Simulation summary

With DFT-r2SCAN, we obtain for a (01-11)-oriented surface of TiHf5Sr24O36 (#147) a surface energy per unit area of 1.02 J m-2.
Calculations on the (0001) surface of Zr3SnN2 (P63/mmc) with DFT-r2SCAN yield a surface energy per unit area of 1.94 J m-2.
Calculations on a (20-1)-oriented surface of BeSiAsP (#9) with r²SCAN+rVV10 yield a surface energy per unit area of 1.25 J m-2.
With DFT-r2SCAN, we obtain for a (201)-oriented surface of IrFe5 (#65) a surface energy per unit area of 2.64 J m-2.
With DFT-r2SCAN, we obtain for the (101) surface of TaMnPt2 (I4/mmm) a surface energy per unit area of 2.27 J m-2.
With r²SCAN+rVV10, we obtain for a (001)-oriented surface of TaUC2 (#141) a surface energy per unit area of 1.88 J m-2.
Calculations on a (001)-oriented surface of Cu2CaO4 (#88) with DFT-r2SCAN yield a surface energy per unit area of 1.45 J m-2.
Calculations on a (21-30)-oriented surface of BiRh2Sb (#187) with r²SCAN+rVV10 yield a surface energy per unit area of 1.31 J m-2.